DFT results

Q: What does r²SCAN give for Fe7 Ga2 Sc3 (R3̄m, no. 166)?
A: The site moments (Ga) is -0.12 μB.

Task: estimate the r²SCAN result for C2 Cr3 Ge1 (P6₃/mmc, no. 194).
Answer: site moments (Ge) -0.11 μB and site moments (C) -0.07 μB

Q: What does r²SCAN give for Eu1 F6 Pu1 (Fm3̄m, no. 225)?
A: The site moments (Eu) is 6.30 μB and the site moments (Pu) is 3.97 μB.

Task: estimate the r2SCAN+rVV10 result for NaAmSe2 (R-3m).
Answer: site moments (Am) 6.00 μB and site moments (Se) -0.14 μB

Q: What does r²SCAN give for Cd1 O6 Pb2 Pt1 (Cmmm, no. 65)?
A: The site moments (Pt) is 0.08 μB.

Task: estimate the r²SCAN result for Np3AmO8 (R-3m).
Answer: site moments (Am) 5.16 μB

Q: What does r²SCAN give for CaSc (P4/nmm)?
A: The site moments (Sc) is 0.25 μB.

Task: estimate the r2SCAN+U+rVV10 result for RbCuCo2Br8 (P-3).
Answer: site moments (Cu) -0.61 μB and site moments (Co) 2.52 μB

Task: estimate the r²SCAN result for K1 O8 P2 Tc1 (R3̄, no. 148).
Answer: site moments (Tc) 1.18 μB

Q: What does r²SCAN give for Ba1 Cu1 F8 Zn2 (P1̄, no. 2)?
A: The site moments (Cu) is 0.78 μB.

Task: estimate the r²SCAN result for B2 Ca1 Eu2 O6 (C2/m, no. 12).
Answer: site moments (Eu) 6.78 μB

Q: What does r2SCAN+U+rVV10 give for Cl8 Cs1 Cu2 Tc1 (C2/m, no. 12)?
A: The site moments (Cu) is -0.22 μB and the site moments (Tc) is 1.97 μB.

Q: What does r2SCAN+rVV10 give for Ir1 Te5 Y6 (C2/m, no. 12)?
A: The site moments (Ir) is -0.04 μB.

Q: What does r2SCAN+rVV10 give for Ba1 O8 Pu1 Te2 (C2/m, no. 12)?
A: The site moments (Pu) is 1.68 μB.

Task: estimate the r2SCAN+rVV10 result for Br6 Hg1 Pa1 Tl2 (P1, no. 1).
Answer: site moments (Pa) 0.96 μB

Q: What does r2SCAN+U+rVV10 give for Br9 Rb3 V2 (P6₃/mmc, no. 194)?
A: The site moments (V) is 1.81 μB.

Task: estimate the r2SCAN+U result for Cs2 F7 Np1 (C2/c, no. 15).
Answer: site moments (Np) 1.78 μB

Q: What does r²SCAN give for La3EuZr4O14 (R-3m)?
A: The site moments (Eu) is 5.99 μB.

Q: What does r²SCAN give for NiRh4Pd (P4/mmm)?
A: The site moments (Ni) is 0.96 μB and the site moments (Pd) is 0.27 μB.

Task: estimate the r2SCAN+rVV10 result for Bi1 In2 Mn1 Se6 (C2/c, no. 15).
Answer: site moments (Mn) 3.92 μB

Task: estimate the r²SCAN result for Gd1 K2 O8 Rb1 V2 (P3̄m1, no. 164).
Answer: site moments (Gd) 6.85 μB

Q: What does r²SCAN give for Gd1 K1 O8 Se2 (P3̄m1, no. 164)?
A: The site moments (Gd) is 6.85 μB.

Q: What does r²SCAN give for Co1 Fe1 Si1 (P6̄2m, no. 189)?
A: The site moments (Fe) is 2.57 μB and the site moments (Co) is 0.76 μB.

Task: estimate the r²SCAN result for NaCu2HgF8 (I422).
Answer: site moments (Cu) 0.40 μB

Task: estimate the r²SCAN result for Co5 Mn1 (Cmmm, no. 65).
Answer: site moments (Mn) 3.32 μB

Q: What does r²SCAN give for Co3 Zn1 Zr8 (C222, no. 21)?
A: The site moments (Zn) is -0.03 μB.

Task: estimate the r²SCAN result for Na2SrGdF8 (I-4m2).
Answer: site moments (Gd) 6.72 μB and site moments (F) -0.11 μB

Q: What does r²SCAN give for YSc2AuN (P4/mmm)?
A: The site moments (Y) is 0.07 μB, the site moments (Sc) is 0.12 μB and the site moments (Au) is 0.06 μB.

Q: What does r2SCAN+rVV10 give for C₂H₈Cl₂CoN₄S₂ (Cc, no. 9)?
A: The site moments (Co) is 2.40 μB.

Q: What does r²SCAN give for Ba3 La1 Zn4 (P4/mmm, no. 123)?
A: The site moments (La) is 0.10 μB.

Q: What does r²SCAN give for La1 Ni9 Sc2 (R3̄m, no. 166)?
A: The site moments (La) is -0.04 μB and the site moments (Sc) is -0.08 μB.

Q: What does r²SCAN give for MnCuSb2 (Amm2)?
A: The site moments (Mn) is 3.79 μB.